Calculated properties

GGA-PBEsol run on Sc2Ag3 [I4/mmm], at 2.5 GPa finished: mean atomic volume = 18.1 Å3/atom
PET-MAD-S 1.6 (machine-learned potential) run on Sr3S2Se [P-3m1] finished: mean atomic volume = 28.7 Å3/atom
r²SCAN run on Cd2HgTe3 [P3m1] finished: mean atomic volume = 35.3 Å3/atom
HSE06 run on KCu4P3 [R-3m] finished: mean atomic volume = 17.6 Å3/atom